First-principles data

* Sn$_2$LaKO$_6$ (space group #123), +1.6% (100) biaxial strain, out-of-plane dimension fixed: DFT-PBEsol computed smallest direct gap 1.624 eV
* ordered YSc$_{1.5}$Al$_{0.5}$N$_3$ (space group #12), 10 GPa: HSE06+D3(BJ) computed smallest direct gap 2.064 eV